Calculated properties

compound & case & theory & remark & result \\
\hline
near-interfacial H_i defect in the a-Al$_2$O$_3$/single-layer MoS$_2$ heterostructure & 1.0 Å into the amorphous Al2O3 from interface 1, bonded to 1 O at charge +1, bonded to 1 S at charge -1 & HISS & one site in one model; one charge is only metastable; not converged with the cell's size; its depth differs with its charge; the same calculation in HSE06 missed its lab check & thermodynamic charge transition level ε(+1/-1) relative to the valence band maximum of monolayer MoS$_2$ 2.87 eV \\
near-interfacial H_i defect in the a-SiO$_2$/single-layer MoS$_2$ heterostructure & 0.4 Å into the monolayer MoS2 from interface 1, bonded to 1 O at charge +1, bonded to 1 S at charge -1 & HSE06+D3(BJ) & one site in one model; this method missed its lab check & thermodynamic charge transition level ε(0/-1) relative to the valence band maximum of monolayer MoS$_2$ 1.77 eV; thermodynamic (0/-1) charge-state transition level below the CB minimum of single-layer MoS$_2$ 0.35 eV; (0/-1) charge transition level above the VBM of amorphous SiO$_2$ 4.47 eV; CTL (0/-1) depth below the a-SiO$_2$ CBM 3.00 eV \\
an O vacancy with added N near the interface of amorphous HfO2 on monolayer MoS2 & 1.1 Å into the amorphous HfO2 from interface 1 & HISS & one site in one model; a metastable level in HSE06; the defect moves or rebonds away from this site; the same calculation in HSE06 missed its lab check & thermodynamic charge transition level ε(+3/+2) relative to the valence band maximum of monolayer MoS$_2$ 0.93 eV \\